DFT results

Task: estimate the PBEsol ΔSCF on r2SCAN+rVV10 geometries result for a surface Hf atom (bonded to 6 O, and to C of the adsorbate; 3.1 Å below the adsorbate-free surface's top heavy atom; one of 2 alike) beside intact adsorbed CH2 on amorphous HfO2 with 6.7 OH groups/nm² (areal coverage of 0.84 per square nanometer) (remark: its lab check passed, but had no case like this; one small patch, and a learned potential made the glass; at best metastable, as a reacted form is lower; a bond of the surface opens; less sure for a transition metal in a compound).
Answer: Hf 4f7/2 core-level shift with respect to the substrate line 0.15 eV

Q: What does RPBE ΔSCF on r2SCAN+rVV10 geometries give for a Hf atom (bonded to O and 7 C, and to 3 Ru of the surface) of intact adsorbed Hf(MeCp)2Me(OMe) on clean Ru(0001) (areal coverage of 0.63 per square nanometer) (remark: not checked against measurements; partly dissociated, with a bond stretched by over 18%; at best metastable, as a reacted form is lower; less sure for a transition metal in a compound)?
A: The core-level Hf 4f7/2 binding-energy shift (relative to Hf bonded to O and 11 C in gaseous Hf(MeCp)2Me(OMe), after adding the adsorbate-free surface's work function) is -0.36 eV.

Task: estimate the r2SCAN ΔSCF on r2SCAN+rVV10 geometries result for a Hf atom (bonded to 4 I, and to N of the surface) of intact adsorbed HfI4 on clean (100) facet of the cubic polymorph of TaN (distorted structure) (areal coverage of 0.65 per square nanometer) (remark: not checked against measurements; the thin slab distorts; the surface is metastable, as it has a lower form; the slab is probably too thin, so it may be 0.4 eV off; less sure for a transition metal in a compound).
Answer: XPS chemical shift of Hf 4f7/2 vs. Hf bonded to 4 I in HfI4(g) (adsorbate-free surface work function added) -4.59 eV, initial-state Hf 4f7/2 binding energy shift (vs. Hf bound to 4 I in gaseous HfI4, work function of the adsorbate-free surface added) -2.01 eV and final-state (FS) term of the Hf 4f7/2 CLS (ref. Hf bound to 4 I in HfI4 gas, adsorbate-free surface WF added) -2.58 eV

Task: estimate the r2SCAN ΔSCF on r2SCAN+rVV10 geometries result for a Hf atom (bonded to 4 Cl, and to 2 O of the surface) of intact adsorbed HfCl4 on hydroxylated α-Al2O3(0001) surface with 5.1 terminal and 5.1 bridging OH groups per nm² (areal coverage of 0.73 per square nanometer) (remark: not checked against measurements; a bond of the surface opens; less sure for a transition metal in a compound).
Answer: EB(Hf 4f7/2) − EB(Hf 4f7/2 of Hf bonded to 4 Cl in gas-phase HfCl4) -0.65 eV, initial-state Hf 4f7/2 chemical shift referenced to Hf bonded to 4 Cl atoms in the free HfCl4 molecule 0.27 eV and final-state term of ΔBE(Hf 4f7/2) vs. gas-phase HfCl4 (reference Hf bonded to 4 Cl) -0.92 eV

Q: What does r2SCAN ΔSCF on r2SCAN+rVV10 geometries give for a Hf atom (in C8H26HfN4; bonded to 4 N, and to 2 O of the surface) of reacted Hf(NMe2)4 (turned into C8H26HfN4 (with H2 from the slab, on O)) on hydroxylated β-Ga2O3(010), with 5.8 terminal OH and 5.8 bridging OH per nm² (coverage 0.73 per nm²) (remark: not checked against measurements; other products may be lower; less sure for a transition metal in a compound)?
A: The ΔBE(Hf 4f7/2) vs. Hf bound to 4 N in Hf(NMe2)4(g) is 1.25 eV, the ΔBE_initial(Hf 4f7/2) vs. Hf bonded to 4 N in gaseous Hf(NMe2)4 is 2.05 eV and the hafnium 4f7/2 core-level shift, final-state component, relative to Hf bonded to 4 N in gaseous TDMAH is -0.80 eV.

Q: What does HSE06 ΔSCF on r2SCAN+rVV10 geometries give for a Hf atom (bonded to 4 I, and to 2 O of the surface) of intact adsorbed HfI4 on TMS-silylated amorphous SiO2 with 2.1 O-SiMe3 and 2.1 OH per nm² (areal coverage of 0.69 per square nanometer) (remark: not checked against measurements; one small patch, and a learned potential made the glass; the surface is metastable, as it has a lower form; less sure for a transition metal in a compound)?
A: The EB(Hf 4f7/2) − EB(Hf 4f7/2 of Hf bonded to 4 I in gas-phase HfI4) is -1.58 eV.

Task: estimate the HSE06 ΔSCF on r2SCAN+rVV10 geometries result for a Hf atom (in C8H24HfN4; bonded to 4 N, and to Cl of the surface) of reacted Hf(NMe2)4 (turned into C8H24ClHfN4 (with Cl from the slab, on Ge)) on Cl–Ge(100)(2×1) with one Ge–Cl bond per dimer atom (areal coverage of 0.78 per square nanometer) (remark: not checked against measurements; other products may be lower; less sure for a transition metal in a compound).
Answer: ΔBE(Hf 4f7/2) vs. Hf bound to 4 N in Hf(NMe2)4(g) 0.45 eV